Computed values

| Crystal | Case | Functional | Remark | Result |
|---|---|---|---|---|
| dried amorphous SiO2, with strained, exposed Si and 1.4 free OH per nm² | reaction MoO2Cl2 → MoO2Cl2* (in which the surface's O-Si bond parts) at a full inhibitor layer of aniline (bound by aniline → C6H6N* + H*; 1.4 per nm²), 1.45 nm² cell, gas at 10 Pa | transition-state theory on r2SCAN+rVV10 | not checked against measurements; one patch of a glass that a learned potential made; the slab has a lower form; with estimated vibrations | Arrhenius activation energy of the reaction from the adsorbed state at 400 °C 0.81 eV; log₁₀ of the Arrhenius prefactor for the surface reaction starting from the adsorbed state, in s⁻¹, at 400 °C 13.2; lg(k/s⁻¹) for the reaction starting from the adsorbed state, 400 °C 7.1; log10 of the backward rate constant (s⁻¹) at 400 °C 4.1; log10 of the forward rate per site in s⁻¹ at 400 °C, ignoring the reverse reaction -1.7 |
| amorphous Si3N4 with 4.3 NH2 and 4.3 NH per nm² | reaction [C5H7O2]* + Mo(CO)6 → [C5H7O2]Mo(CO)5* + CO at a full inhibitor layer of acetylacetone (enol) (bound by Hacac + NH2* → C5H7O2* + NH3; 3.4 per nm²), 1.16 nm² cell, gas at 10 Pa | transition-state theory on rev-vdW-DF2//r2SCAN+rVV10 | not checked against measurements; its edge-sharing tetrahedra may be unusually reactive; one patch of a glass that a learned potential made; the slab has a lower form; with estimated vibrations | Arrhenius activation energy of the reaction from the adsorbed state at 250 °C 1.15 eV; lg(k/s⁻¹) for the reaction starting from the adsorbed state, 250 °C 2.1; log10 of the backward rate constant (s⁻¹) at 250 °C 9.3; decadic logarithm of the reaction probability per incident molecule at 250 °C -11.4 |
| clean Ru(0001) | reaction HfCp(NMe2)3 → C11H22HfN3* + H* (by C-H scission; HfCp(NMe2)3 = (cyclopentadienyl)tris(dimethylamido)hafnium) at a full inhibitor layer of aniline (bound by aniline → C6H6N* + ½ H2; 1.9 per nm²), less one molecule per cell,, in-plane cell area 1.57 nm², pressure of the gas 10 Pa | transition-state theory on rev-vdW-DF2//r2SCAN+rVV10 | not checked against measurements; with estimated vibrations | Arrhenius activation energy of the reaction from the adsorbed state at 250 °C 0.45 eV; lg(k/s⁻¹) for the reaction starting from the adsorbed state, 250 °C 8.8; log10 of the backward rate constant (s⁻¹) at 250 °C 3.1; decadic logarithm of the reaction probability per incident molecule at 250 °C 0.0 |